{"compound": "an O vacancy with added Cl near the interface of orthorhombic Hf0.5Zr0.5O2(100) on amorphous SiO2", "system": "0.3 Å into the orthorhombic Hf0.5Zr0.5O2 from interface 1", "method": "HISS", "remark": "one site in one model; a metastable level in HSE06; includes a wider rearrangement of the stack; the same calculation in HSE06 missed its lab check", "transition level above valence band of orthorhombic Hf0.5Zr0.5O2 (+3/+2) [eV]": 1.61, "transition level above valence band of orthorhombic Hf0.5Zr0.5O2 (+2/+1) [eV]": 1.13, "transition level above valence band of orthorhombic Hf0.5Zr0.5O2 (+1/0) [eV]": 5.84, "transition level above valence band of orthorhombic Hf0.5Zr0.5O2 (0/-1) [eV]": 4.74}